| formula | case | method | remark | result |
|---|---|---|---|---|
| amorphous mixed oxide of indium, gallium and zinc in the atomic proportions 4:1:1 | In atom (bonded to 6 O at 2.12 to 2.44 Å), quenched structure 4, no defects | r2SCAN | such values missed their lab check, which had only other elements; a learned potential made the glass | ¹¹⁵In C_Q 269 MHz; electric-field-gradient (EFG) asymmetry η 0.15 |
| amorphous mixed oxide of indium, gallium and zinc in the atomic proportions 10:1:1 | In atom (bonded to 5 O; to 6 O without the defect; 2.61 Å from the defect) at interstitial H (charge +1; as a hydroxyl; nearest metals In at 2.5 Å, In at 2.6 Å, In at 2.6 Å, In at 2.9 Å and In at 3.1 Å) | HSE06 on r2SCAN geometries | such values missed their lab check, which had only other elements; a learned potential made the glass | ¹¹⁵In C_Q 158 MHz |